- zinc-blende InP in F-43m, Sc on In's site, neutral, 1e20 defects/cm³: HSE06 (partly with r2SCAN force constants) + T-matrix and Boltzmann transport (remark: the same calculation in r2SCAN missed its lab check) ⟨τ$_{ph}$-def⁻¹⟩ at 0.5 THz 0.063 ns⁻¹, ⟨τ$_{ph}$-def⁻¹⟩ at 1 THz 1.3 ns⁻¹, ⟨τ$_{ph}$-def⁻¹⟩ at 1.5 THz 10 ns⁻¹, ⟨τ$_{ph}$-def⁻¹⟩ at 2 THz 28 ns⁻¹, ⟨τ$_{ph}$-def⁻¹⟩ at 3 THz 66 ns⁻¹
- 4H-SiC, $\mathrm{Li_{Si}}$ defect, 4H polytype, quasi-cubic Si site, charge q = 0, spin moment 3 μ$_B$, isotropic average: PBEsol (partly with r2SCAN force constants) + T-matrix and Boltzmann transport (remark: the same calculation in r2SCAN missed its lab check; leaves out scattering by the defect's spin or reorientation; the change in the bonds probably reaches beyond the atoms calculated; from a small supercell, whose images affect the defect strongly) critical defect density n$_c$ for a 10% loss of lattice thermal conductivity (LTC) at 300 K 4.4e+18 cm^-3, critical defect density n$_c$ for a 50% loss of lattice thermal conductivity (LTC) at 300 K 6.2e+19 cm^-3
- crystalline InGaZnO$_4$ (R3m) at a substitutional Hf doping level of 3.1×10²¹/cm³ (Zn-site fraction 25%), crystalline, Ga and Zn in distinct layers, ordered neutral dopants, lattice constants fixed at pristine r2SCAN values, SOC neglected: LAK on r2SCAN geometries (remark: not checked against measurements) carrier group velocity at the Fermi surface divided by that of the pristine host band, corrected for the array's zone folding 0.97, Fermi-surface spectral weight of the unfolded band 92 %, Hf contribution to the band at the Fermi level 2.7 %, host band weight on the substitution site before doping (at the Fermi surface) 2.0 %
- MoSi$_2$ in I4/mmm, tetragonal, unsupported (001) film with a thickness of 0.78 nm, made, 6 atomic planes, both sides ending in Si 1.29 Å above the adjacent Mo plane as cut, ordered N overlayer adsorbed on the upper side at 9.7 atoms nm⁻², current in the [110] direction at 300 K: r²SCAN (remark: not checked against measurements) conductance per unit width in the ballistic limit 6.04 G₀/nm, Sharvin conductance per unit area 0.598 ×10¹⁵ S/m², (G$_{bal}$/A)/(G$_{bal}$/A)_bulk 5.32, fraction of bulk conductivity at the same constant scattering time 3.65
- amorphous InGaZnO4 (cooled at 270 K/ps), Zn atom (bonded to 4 O at 1.91 to 2.06 Å), defect-free, quenched sample 3: r²SCAN (remark: such values missed their lab check; a learned potential made the glass) electric quadrupole interaction constant C_Q(⁶⁷Zn) -18.9 MHz, electric field gradient asymmetry parameter 0.65
- α-SiO$_2$(0001) (quartz) with 9.7 geminal Si–OH groups per nm², W atom (in C12H31N4W; bonded to 4 N, and to O of the surface) of reacted W(NtBu)2(NMe2)2 (turned into C12H31N4W (with H from the slab, on O)), at a coverage of 0.70/nm²: r2SCAN on r2SCAN+rVV10 geometries (remark: other products may be lower) Bader charge on W in the ground state 2.49 e, net Bader charge of the core-ionized tungsten atom, core-hole charge included 2.25 e, extra electrons in the adsorbate's Bader volumes with the core hole relative to the ground state (overestimate of charge transfer) 0.14
- dissociative electron ionisation of an isolated GeH$_2$FCl molecule into GeH$_2$Cl⁺, atomic fluorine and 2 outgoing electrons: B2GP-PLYP-D3(BJ)//ωB97X-D3(BJ) (remark: not checked against measurements) thermochemical threshold at 0 K 13.32 eV
- a shorted capacitor of polar (Pca21) ZrO2 (111) between Ir(111) electrodes, 6 cation planes thick, fcc Ir strained to fit the film, abrupt single-domain model, polarization counted from cubic fluorite: r2SCAN+rVV10 (remark: not checked against measurements) second in-plane principal strain ε$_2$ of the electrode lattice-matched to the film (tension positive) -0.4 %, first principal strain ε$_1$ of the electrode lattice-matched to the film (tension positive) 2.3 %
- Ru(acac)3 adsorbed on Ru(0001) precovered with 5.0 H per nm², 1.59 nm² cell, acac: acetylacetonate: rev-vdW-DF2 (remark: this method missed its lab check on clean surfaces; the search may have missed a lower arrangement of the layer) adsorption energy, with more negative values meaning stronger binding -2.94 eV, ΔE$_{ads}$ relative to the clean surface (positive = weaker adsorption) 0.21 eV
- the Si adatom on Mo/Si-terminated A15 Mo3Si(100), ideal cut, lowest-energy termination: PBEsol + transition-state theory with r2SCAN vibrations (remark: the same calculation in r2SCAN missed its lab check on pure metals' adatoms) defect diffusion coefficient at 300 °C along the slower of two perpendicular surface axes (log10 of the value in cm²/s) -9.1, log10 of the surface mass-transport diffusion coefficient times surface layer thickness (δD_s, cm³/s) at 100 °C, slower of two perpendicular in-plane axes, stoichiometric crystal -29.4, log10 of the surface mass-transport diffusion coefficient times surface layer thickness (δD_s, cm³/s) at 300 °C, slower of two perpendicular in-plane axes, stoichiometric crystal -22.6, log10 of the surface mass-transport diffusion coefficient times surface layer thickness (δD_s, cm³/s) at 400 °C, slower of two perpendicular in-plane axes, stoichiometric crystal -20.7
- an isolated pair of neutral Co atoms, lowest electronic state found, head-on collision, by centre-of-mass energy: scalar-relativistic ωB97M-V (remark: not checked against measurements) apsis of the collision at 1000 eV 0.520 angstrom, apsis of the collision at 3000 eV 0.3694 angstrom
- wurtzite AlN in P63mc, interstitial N next to interstitial N, in its lowest form at each charge: HSE06 (remark: not checked against measurements) (1+/0) donor level above the valence band 2.67 eV, pressure coefficient of the (+1/0) transition level relative to the valence band maximum -3 meV/GPa, ∂(E$_{CBM}$ − ε(+1/0))/∂P 46 meV/GPa
- Ca/V co-substituted wurtzite AlN with cation-site fractions of 16.7% Ca and 8.33% V, fully relaxed, single Al$_{36}$Ca$_8$V$_4$N$_{48}$ SQS: r2SCAN+rVV10 (remark: this method missed its lab check) electromechanical coupling coefficient k_t² 7.4 %
- gaseous InH(OH)⁻, anion of: hydrido(hydroxo)indium: ωB97M-V//ωB97X-D3(BJ) spin multiplicity of the ground state 1
- the aqueous cleavage of the Ge-H bond of GeH(SiH3)F-H (a cluster model of SiGe) by F⁻, 3 further explicit waters, etchant at 1 mol/L, associative path: B3LYP-D4/C-PCM (remark: this method missed its lab check; ωB97M-V's barriers for Ge and SiGe are far above those from measured etch rates) Gibbs free energy at 25 °C of the upper point relative to the lower point (points taken from the ωB97M-V barrier) 147.8 kJ/mol
- In-Ga-Zn oxide (amorphous, 3:1:1 metal atomic ratio), O atom (bonded to 3 In and 1 Ga; 3.92 Å from the defect) at an O vacancy (charge 0; the missing O was bonded to 3 In and 1 Ga; nearest metals In at 2.1 Å, In at 2.1 Å, Ga at 2.2 Å, In at 2.4 Å and In at 2.6 Å): r²SCAN (remark: not checked against measurements; a learned potential made the glass; it may ionize in a larger cell; with the core hole its sign may differ) ΔE$_B$(O 1s, initial state) with respect to the pristine-film O average 0.72 eV, change in the atom's initial-state O 1s binding energy on introducing the defect 0.29 eV
- amorphous HfO2 with 6.7 OH per nm², reaction O-H* + HfCpCl3 → O-Hf(C5H5)Cl2* + HCl (HfCpCl3 = trichloro(cyclopentadienyl)hafnium) at a full inhibitor layer of (dimethylamino)trimethylsilane (bound by SiMe3(NMe2) + H* → SiC3H9* + C2H7N; 2.5 per nm²), less one molecule per cell,, 1.19 nm² cell, gas at 10 Pa: transition-state theory on r2SCAN+rVV10 (remark: not checked against measurements; one patch of a glass that a learned potential made; with estimated vibrations) log10 of the net rate per site in s⁻¹ at 150 °C, ignoring competing reactions -1.0, log10 of the net rate per site in s⁻¹ at 250 °C, ignoring competing reactions -1.0, log10 of the net rate per site in s⁻¹ at 350 °C, ignoring competing reactions -1.2
- Si(100)-(2×1) with every dimer capped by one NH$_2$ and one H, the NH$_2$ groups aligned on one side of the row, surface Si atom (bonded to H and 2 Si, and to C of the adsorbate; 1.6 Å below the adsorbate-free surface's top heavy atom) beside reacted acetic acid (inserted into a surface Si-Si bond), at a coverage of 0.85/nm²: r2SCAN ΔSCF on r2SCAN+rVV10 geometries (remark: other products may be lower) Si 2p3/2 XPS peak position on a binding-energy scale zeroed at the adsorbate-free surface's vacuum level and calibrated with one measured line 103.79 eV, Si 2p3/2 relative binding energy (substrate line set to zero) 0.54 eV, Si 2p3/2 BE shift from the substrate line (initial-state part only) 0.09 eV, Si 2p3/2 XPS shift due to final-state effects, measured from the substrate's own peak 0.45 eV
- gas-phase reaction InH2I → InH + HI: r2SCAN-D4//PBE0-D3(BJ) (remark: not checked against measurements; the saddle lies below the separated products) ΔH‡_298K for a single step 148.3 kJ/mol
- F-doped silicon oxide (SiOF) with 7 at.% F (amorphous Si$_{36}$F$_8$O$_{68}$ model), one triplet O2 molecule: r2SCAN+rVV10 (remark: not checked against measurements; the glass is a bond-switching model; the search can miss sites where the gas takes an electron or reacts) incorporation energy at the lowest-energy site (relative to the isolated gas species, negative if bound, median of 5 supercells) -0.31 eV, median of the minimum-energy-site solution energies of 5 cells (ZPVE included, free gas as reference, negative means bound) -0.29 eV
- amorphous In-Ga-O with In:Ga = 2:1, O atom (bonded to 3 In and 1 Ga; 3.30 Å from the defect) at interstitial H (charge -1; as a hydroxyl; nearest metals Ga at 2.4 Å, In at 2.6 Å, In at 2.6 Å, Ga at 2.8 Å and In at 2.9 Å): r²SCAN (remark: such values missed their lab check; a learned potential made the glass; metals trap two of the electrons, and in HSE06 such forms are almost never as stable as charge +1) C_Q(¹⁷O) -2.80 MHz, electric field gradient asymmetry parameter 0.26
- pseudomorphic Pd on Ti(0001): r2SCAN+rVV10 lattice misfit of the film to the substrate, relative to the film's own fcc (111) (positive = film under tensile strain) 6.4 %
- orthorhombic Pca2_1 HfO$_2$ with Gd and Ce on 6.25% and 3.12% of the cation sites and compensating V_O on 1.56% of the O sites, unstressed, one Hf$_{29}$Gd$_2$CeO$_{63}$ SQS, uniform polarization inversion, polar → tetragonal → reversed polar: r2SCAN+rVV10 mean anion–cation relative displacement 0.519 angstrom, average dynamical charge per anion along the switching path -1.95 e
- elementary step AlH$_2$(acac)* → AlH$_2$* + acac* over the Ir(111) slab, acac: acetylacetonate: harmonic transition-state theory on RPBE//rev-vdW-DF2 (remark: the path may rise further; the barrier may be far too high, as the path may not begin at the reactant's lowest pose; only an estimate, as no saddle converged) log10 γ at 300 °C, γ = reaction probability per gas-surface collision -20.0